First-principles data

tetragonal NiTiSrAs<sub>2</sub> (space group I-4m2, #119) was studied in SevenNet-0 (machine-learned potential), where its shear modulus (Hill average) equals 15.18 GPa, its Young's modulus (Hill average) equals 41.79 GPa, its elastic constant C11 equals 83.97 GPa, its elastic constant C12 equals 56.99 GPa, its elastic constant C13 equals 43.66 GPa and its elastic constant C33 equals 63.23 GPa.

Within PBEsol, Hg3TeSe2 (space group Cmc21) is found to have a shear modulus (Hill average) of 13.65 GPa, a Young's modulus (Hill average) of 37.37 GPa, a highest zone-centre vibration of the computed cell of 174.1 cm⁻¹, a Poisson's ratio (Hill average) of 0.369, a longitudinal speed of sound in a polycrystal of 2.871 km/s and a transverse speed of sound in a polycrystal of 1.309 km/s.

tetragonal Cd<sub>2</sub>OS (space group I-42d, #122) was studied in PBEsol, where its shear modulus (Hill average) equals 16.35 GPa, its Young's modulus (Hill average) equals 45.95 GPa, its elastic constant C11 equals 91.56 GPa, its elastic constant C12 equals 74.82 GPa, its elastic constant C13 equals 75.30 GPa and its elastic constant C33 equals 90.74 GPa.

Within PET-OMat-S (machine-learned potential), orthorhombic Lu<sub>2</sub>S<sub>2</sub>Te (space group Immm, #71) is found to have a shear modulus (Hill average) of 26.25 GPa, a Young's modulus (Hill average) of 66.89 GPa, a Poisson's ratio (Hill average) of 0.274, a longitudinal speed of sound in a polycrystal of 3.653 km/s, a transverse speed of sound in a polycrystal of 2.037 km/s and an elastic Debye temperature of 221.2 K.

Within PET-OMat-S (machine-learned potential), monoclinic In<sub>8</sub>Au<sub>2</sub>Ir<sub>2</sub>Ca<sub>3</sub>Sr (space group Cm, #8) is found to have a shear modulus (Hill average) of 21.66 GPa, a Young's modulus (Hill average) of 57.81 GPa, a highest zone-centre vibration of the computed cell of 170.3 cm⁻¹, an energy of mixing from Sr2IrAuIn4 and Ca2IrAuIn4 in the Amm2 structure of -0.197 meV/atom, a Poisson's ratio (Hill average) of 0.335 and a longitudinal speed of sound in a polycrystal of 3.267 km/s.

Within SevenNet-0+D3(BJ) (machine-learned potential), rhombohedral AlLaB<sub>2</sub>O<sub>6</sub> (space group R-3, #148) is found to have a shear modulus (Hill average) of 61.05 GPa, a Young's modulus (Hill average) of 160.7 GPa, an elastic constant C11 of 314.4 GPa, an elastic constant C12 of 114.4 GPa, an elastic constant C13 of 93.61 GPa and an elastic constant C33 of 160.6 GPa.

Within PET-OMAD-S (machine-learned potential), hexagonal Zn<sub>5</sub>Pd (space group P-62m, #189) is found to have a shear modulus (Hill average) of 40.17 GPa, a Young's modulus (Hill average) of 107.3 GPa, an elastic constant C11 of 162.6 GPa, an elastic constant C12 of 92.21 GPa, an elastic constant C13 of 70.88 GPa and an elastic constant C33 of 184.6 GPa.

orthorhombic SnPbZn<sub>2</sub>Rb<sub>4</sub> (space group Amm2, #38) was studied in MACE-MPA-0 (machine-learned potential), where its shear modulus (Hill average) equals 5.14 GPa, its Young's modulus (Hill average) equals 13.24 GPa, its Poisson's ratio (Hill average) equals 0.288, its longitudinal speed of sound in a polycrystal equals 2.063 km/s, its transverse speed of sound in a polycrystal equals 1.125 km/s and its elastic Debye temperature equals 108.5 K.

Within MACE-MPA-0 (machine-learned potential), Cr4Fe8Al3Ga (space group P-43m) is found to have a shear modulus (Hill average) of 46.69 GPa, a Young's modulus (Hill average) of 126.4 GPa, a highest zone-centre vibration of the computed cell of 347.3 cm⁻¹, an energy of mixing from CrFe2Al and CrFe2Ga in the F-43m structure of 2.699 meV/atom and a Poisson's ratio (Hill average) of 0.354.

Ti3Pt5Ag4 (space group Cm) was studied in EAM (force field), where its shear modulus (Hill average) equals 38.31 GPa, its Young's modulus (Hill average) equals 105.9 GPa, its highest zone-centre vibration of the computed cell equals 265.5 cm⁻¹, its energy of mixing from Pt2Ag and Ti2Ag in the Cmmm structure equals 33.14 meV/atom, its Poisson's ratio (Hill average) equals 0.383 and its longitudinal speed of sound in a polycrystal equals 3.879 km/s.

CoPS (space group P21/c) was studied in PBEsol, where its shear modulus (Hill average) equals 126.0 GPa, its Young's modulus (Hill average) equals 304.4 GPa, its Poisson's ratio (Hill average) equals 0.208, its longitudinal speed of sound in a polycrystal equals 8.122 km/s and its transverse speed of sound in a polycrystal equals 4.933 km/s.

tetragonal ScYAs (space group P4/nmm, #129) was studied in PET-MAD-S 1.6 (machine-learned potential), where its shear modulus (Hill average) equals 57.39 GPa, its Young's modulus (Hill average) equals 137.8 GPa, its elastic constant C11 equals 137.2 GPa, its elastic constant C12 equals 60.87 GPa, its elastic constant C13 equals 33.60 GPa and its elastic constant C33 equals 160.7 GPa.

trigonal Al<sub>2</sub>BPAs<sub>2</sub> (space group P3m1, #156) was studied in PET-OMat-S (machine-learned potential), where its shear modulus (Hill average) equals 44.29 GPa, its Young's modulus (Hill average) equals 112.4 GPa, its elastic constant C11 equals 131.3 GPa, its elastic constant C12 equals 48.54 GPa, its elastic constant C13 equals 46.40 GPa and its elastic constant C33 equals 194.7 GPa.

Within PET-OMAD-S (machine-learned potential), Sn6Te3Se2 (space group C2/m) is found to have a shear modulus (Hill average) of 11.32 GPa, a Young's modulus (Hill average) of 30.82 GPa, a highest zone-centre vibration of the computed cell of 148.7 cm⁻¹, a Poisson's ratio (Hill average) of 0.361, a longitudinal speed of sound in a polycrystal of 2.805 km/s and a transverse speed of sound in a polycrystal of 1.307 km/s.

Within PET-OMat-S (machine-learned potential), hexagonal Mn<sub>6</sub>PtFe (space group P-6m2, #187) is found to have a shear modulus (Hill average) of 109.6 GPa, a Young's modulus (Hill average) of 233.2 GPa, an elastic constant C11 of 286.6 GPa, an elastic constant C12 of 61.87 GPa, an elastic constant C13 of -5.36 GPa and an elastic constant C33 of 173.2 GPa.

monoclinic Zn<sub>3</sub>Cd<sub>4</sub>MgS<sub>8</sub> (space group Cm, #8) was studied in PBEsol, where its shear modulus (Hill average) equals 21.70 GPa, its Young's modulus (Hill average) equals 58.62 GPa and its Poisson's ratio (Hill average) equals 0.351.

Within PET-OMat-S (machine-learned potential), orthorhombic PtMo<sub>5</sub>Nb<sub>6</sub> (space group Immm, #71) is found to have a shear modulus (Hill average) of 78.73 GPa, a Young's modulus (Hill average) of 210.3 GPa, a Poisson's ratio (Hill average) of 0.336, a longitudinal speed of sound in a polycrystal of 5.620 km/s, a transverse speed of sound in a polycrystal of 2.795 km/s and an elastic Debye temperature of 363.7 K.

Within PET-OMAD-S (machine-learned potential), monoclinic Zn<sub>3</sub>Cd<sub>3</sub>S<sub>2</sub>Te<sub>2</sub>Se<sub>2</sub> (space group Pm, #6) is found to have a shear modulus (Hill average) of 19.53 GPa, a Young's modulus (Hill average) of 52.25 GPa, a highest zone-centre vibration of the computed cell of 303.2 cm⁻¹, an energy of mixing from Cd3Zn3S2Se4 and Cd3Zn3S2Te4 in the Pm structure of 0.309 meV/atom, a Poisson's ratio (Hill average) of 0.338 and a longitudinal speed of sound in a polycrystal of 3.834 km/s.

Within PET-OMat-S (machine-learned potential), tetragonal NiTiMg (space group P4/nmm, #129) is found to have a shear modulus (Hill average) of 41.54 GPa, a Young's modulus (Hill average) of 104.4 GPa, an elastic constant C11 of 141.8 GPa, an elastic constant C12 of 56.55 GPa, an elastic constant C13 of 49.27 GPa and an elastic constant C33 of 80.30 GPa.

rhombohedral AlGaO<sub>3</sub> (space group R3c, #161) was studied in PBEsol, where its shear modulus (Hill average) equals 122.9 GPa, its Young's modulus (Hill average) equals 313.0 GPa, its elastic constant C11 equals 426.9 GPa, its elastic constant C12 equals 168.3 GPa, its elastic constant C13 equals 123.1 GPa and its elastic constant C33 equals 392.0 GPa.

Mg8Ga (space group I4/mmm) was studied in MACE-MPA-0 (machine-learned potential), where its shear modulus (Hill average) equals 15.09 GPa, its Young's modulus (Hill average) equals 39.80 GPa, its elastic constant C11 equals 59.83 GPa, its elastic constant C12 equals 20.06 GPa, its elastic constant C13 equals 30.26 GPa and its elastic constant C33 equals 48.76 GPa.

orthorhombic aluminium monoxide (space group Immm, #71) was studied in MACE-MPA-0 (machine-learned potential), where its shear modulus (Hill average) equals 56.91 GPa, its Young's modulus (Hill average) equals 141.5 GPa, its Poisson's ratio (Hill average) equals 0.243, its longitudinal speed of sound in a polycrystal equals 7.678 km/s, its transverse speed of sound in a polycrystal equals 4.473 km/s and its elastic Debye temperature equals 635.8 K.

Within SevenNet-l3i5 (machine-learned potential), rhombohedral Co<sub>12</sub>Ir<sub>3</sub>RuNb<sub>8</sub> (space group R-3m, #166) is found to have a shear modulus (Hill average) of 65.99 GPa, a Young's modulus (Hill average) of 181.8 GPa, an elastic constant C11 of 340.1 GPa, an elastic constant C12 of 197.3 GPa, an elastic constant C13 of 196.2 GPa and an elastic constant C33 of 363.4 GPa.

YSc3Al2N6 (space group Cm) was studied in HSE06, where its shear modulus (Hill average) equals 137.1 GPa, its Young's modulus (Hill average) equals 338.1 GPa, its energy of mixing from Sc2AlN3 and Y2AlN3 in the C2/m structure equals 30.27 meV/atom, its Poisson's ratio (Hill average) equals 0.233, its longitudinal speed of sound in a polycrystal equals 9.252 km/s and its transverse speed of sound in a polycrystal equals 5.457 km/s.

Cu3NiTe3Se (space group R3m) was studied in MACE-MPA-0 (machine-learned potential), where its shear modulus (Hill average) equals 9.02 GPa, its Young's modulus (Hill average) equals 23.20 GPa, its highest zone-centre vibration of the computed cell equals 200.2 cm⁻¹, its energy of mixing from Cu3NiTe4 and Cu3NiSe4 in the P-43m structure equals -7.244 meV/atom, its Poisson's ratio (Hill average) equals 0.286 and its longitudinal speed of sound in a polycrystal equals 2.232 km/s.

Within PET-OMat-S+D3(BJ) (machine-learned potential), monoclinic ZrBrClI<sub>2</sub> (space group C2, #5) is found to have a shear modulus (Hill average) of 5.31 GPa, a Young's modulus (Hill average) of 13.43 GPa, a highest zone-centre vibration of the computed cell of 369.6 cm⁻¹, an energy of mixing from ZrBr2I2 and ZrCl2I2 in the C2/c structure of 0.939 meV/atom and a Poisson's ratio (Hill average) of 0.265.

Fe2Co2Pd4As3P (space group Fmm2) was studied in MACE-MPA-0 (machine-learned potential), where its shear modulus (Hill average) equals 44.06 GPa, its Young's modulus (Hill average) equals 121.9 GPa, its highest zone-centre vibration of the computed cell equals 353.1 cm⁻¹, its energy of mixing from FeCoPd2P2 and FeCoPd2As2 in the P-4m2 structure equals 1.023 meV/atom, its Poisson's ratio (Hill average) equals 0.383 and its longitudinal speed of sound in a polycrystal equals 5.024 km/s.

Within PET-OMat-S (machine-learned potential), tetragonal SnSc<sub>2</sub>S<sub>4</sub> (space group P4/mmm, #123) is found to have a shear modulus (Hill average) of 42.50 GPa, a Young's modulus (Hill average) of 106.6 GPa, an elastic constant C11 of 168.7 GPa, an elastic constant C12 of 13.90 GPa, an elastic constant C13 of 27.48 GPa and an elastic constant C33 of 174.2 GPa.

tetragonal OsMnVTa (space group I4/mmm, #139) was studied in MACE-MPA-0 (machine-learned potential), where its shear modulus (Hill average) equals 77.80 GPa, its Young's modulus (Hill average) equals 211.9 GPa, its highest zone-centre vibration of the computed cell equals 256.1 cm⁻¹, its energy of mixing from Ta2MnOs and V2MnOs in the P4/mmm structure equals 63.90 meV/atom, its Poisson's ratio (Hill average) equals 0.362 and its longitudinal speed of sound in a polycrystal equals 5.060 km/s.

Within PET-MAD-S 1.6 (machine-learned potential), tetragonal In<sub>3</sub>Y<sub>4</sub>Mg (space group I4/mmm, #139) is found to have a shear modulus (Hill average) of 21.83 GPa, a Young's modulus (Hill average) of 57.53 GPa, an elastic constant C11 of 99.54 GPa, an elastic constant C12 of 10.87 GPa, an elastic constant C13 of 47.62 GPa and an elastic constant C33 of 61.81 GPa.

monoclinic In<sub>5</sub>Cu<sub>3</sub>Ni<sub>2</sub> (space group Cm, #8) was studied in MACE-MPA-0 (machine-learned potential), where its shear modulus (Hill average) equals 32.64 GPa, its Young's modulus (Hill average) equals 87.07 GPa, its highest zone-centre vibration of the computed cell equals 194.0 cm⁻¹, its Poisson's ratio (Hill average) equals 0.334, its longitudinal speed of sound in a polycrystal equals 3.926 km/s and its transverse speed of sound in a polycrystal equals 1.961 km/s.

Within MACE-MPA-0 (machine-learned potential), monoclinic MoTa<sub>9</sub> (space group C2/m, #12) is found to have a shear modulus (Hill average) of 40.78 GPa, a Young's modulus (Hill average) of 115.1 GPa, a highest zone-centre vibration of the computed cell of 166.1 cm⁻¹, a Poisson's ratio (Hill average) of 0.411, a longitudinal speed of sound in a polycrystal of 4.111 km/s and a transverse speed of sound in a polycrystal of 1.599 km/s.